DFT results

With r2SCAN + SOC, we obtain for FePd6Cu2 (C2/m) an anisotropy constant K of 0.070 MJ/m³ and a magnetocrystalline anisotropy energy of 0.055 meV per magnetic atom. With HSE06 + SOC, we obtain for half-Heusler FeTiTe an intrinsic Seebeck coefficient at 900 K of 474 uV/K. With r2SCAN+rVV10, we obtain for Cs3Ge2H4 (C2/c) an energy above the convex hull of 81 meV per atom, an atomization energy per atom of 2.39 eV atom⁻¹ and a D_calc of 3.08 g cm⁻³. Calculations on YCoSn (Pnma) with r2SCAN + SOC yield a μ_orb of Y (spins ∥ c) of 0.004 μB and a m_orb(Y) for M ∥ a of -0.006 μB. Calculations on MnFeB2 (Pmn21) with r2SCAN + SOC yield an anisotropy constant K of 0.11 MJ/m³, a magnetocrystalline anisotropy energy of 0.012 meV per magnetic atom, an anisotropy field Ba of 0.19 T, a magnetic hardness parameter κ of 0.25 and a theoretical maximum energy product of 195 kJ/m³. Calculations on Pb on Bi's site in Sr2BiV3O11 (P-1) (in the growth that favours it most) with r2SCAN with HSE06 band edges yield a formation energy with the Fermi level at midgap of 0.42 eV. Calculations on BaIr2Si2 (I4/mmm) with r2SCAN yield an EFG tensor eigenvalue Vzz for Ir of 11.0 ×10²¹ V/m² and an asymmetry parameter of the electric field gradient at Ir of 0.00. Calculations on TaPd5Au2 (I4/mmm) with r2SCAN yield an EFG tensor eigenvalue Vzz for Au of 1.75 ×10²¹ V/m² and an asymmetry parameter of the electric field gradient at Au of 0.00. With r2SCAN shifted to the HSE06 gap, we obtain for KAuC2 (P4/mmm) an Abbe value of 9.6. Calculations on Ca3MnGa3Ge2 (P-62m) with r2SCAN + SOC yield an anisotropy constant K of 0.072 MJ/m³ and a magnetocrystalline anisotropy energy of 0.084 meV per magnetic atom. Calculations on the C_O defect in La5O2NS4 (C2/m) (most favourable growth environment for this defect, position 4i, (x, y, z) = (0.5, 0, 0.09)) with r2SCAN with HSE06 band edges (remark: further charges may be stable) yield a ΔEf(q = +3) with the Fermi energy at the VBM of 0.78 eV. Calculations on RbPt4O8 (R-3m) with HSE06 yield a largest unsigned sphere-projected magnetic moment among platinum sites of 0.44 μB. With r2SCAN, we obtain for the 197Au Mössbauer spectrum of SrAuAl2 (Cmcm) a gold quadrupole splitting Δ of -1.26 mm/s, an EFG tensor eigenvalue Vzz for Au of -10.6 ×10²¹ V/m² and an asymmetry parameter of the electric field gradient at Au of 0.86. Calculations on the Al_Si-B_C complex in 4H-SiC with HSE06 yield a charge-state transition level (4+/0) referenced to the VBM of 0.08 eV, a charge-state transition level (4+/0) under the CBM of 3.06 eV, a charge-state transition level (0/-) referenced to the VBM of 0.94 eV, a charge-state transition level (0/-) under the CBM of 2.20 eV, a charge-state transition level (-/2-) referenced to the VBM of 1.90 eV and a charge-state transition level (-/2-) under the CBM of 1.24 eV. With r2SCAN+U, we obtain for TbCrO4 (I4_122) a root-mean-square displacement of Tb along one axis at 298 K of 0.068 angstrom, a root-mean-square displacement of Cr along one axis at 298 K of 0.066 angstrom and a root-mean-square displacement of O along one axis at 298 K of 0.095 angstrom. Calculations on Co3RhPt4 (Pmma) with r2SCAN + SOC yield a μ_orb of Rh (spins ∥ c) of 0.071 μB and a m_orb(Rh) for M ∥ a of 0.049 μB. With HSE06 + SOC, we obtain for holes in HgZnSe2 (Pna21) a maximum power factor per unit relaxation time (PF/τ) for Seebeck magnitudes ≥ 100 μV/K at 600 K of 15 ×10¹⁰ W/(m K² s). Calculations on Cs2PrNpO6 (Fm-3m) with r2SCAN (remark: 4f levels left out) yield a ΔHf (incl. SOC) of -2.793 eV atom⁻¹. With r2SCAN, we obtain for YPt4Zn (F-43m) an EFG tensor eigenvalue Vzz for Pt of -27.4 ×10²¹ V/m² and an asymmetry parameter of the electric field gradient at Pt of 0.00. With r2SCAN+U, we obtain for CaMn2AsO4 (C2) an energy separation to the next valence band of the same spin of 0.13 eV. With r2SCAN, we obtain for Fe3Pt (Pmmm) an EFG tensor eigenvalue Vzz for Pt of 6.88 ×10²¹ V/m² and an asymmetry parameter of the electric field gradient at Pt of 0.36. Calculations on p-type carriers in C12H10Br4Hg2N4 (P-1) with HSE06 + SOC yield a peak thermoelectric power factor per relaxation time at room temperature of 6.6 ×10¹⁰ W/(m K² s), a peak thermoelectric power factor per relaxation time at 600 K of 11 ×10¹⁰ W/(m K² s) and a peak thermoelectric power factor per relaxation time at 900 K of 13 ×10¹⁰ W/(m K² s). With r2SCAN, we obtain for La4Fe3IrSi4 (P-4m2) an EFG tensor eigenvalue Vzz for Ir of 1.92 ×10²¹ V/m², an asymmetry parameter of the electric field gradient at Ir of 0.77, an unsigned quadrupole coupling constant (QCC) of Ir of 37.8 MHz and a highest zero-field quadrupole resonance frequency of the Ir nuclei of 20.7 MHz. Calculations on CrCoRh6 (P4/mmm) with r2SCAN + SOC yield a μ_orb of Cr (spins ∥ c) of 0.012 μB and a m_orb(Cr) for M ∥ a of 0.012 μB.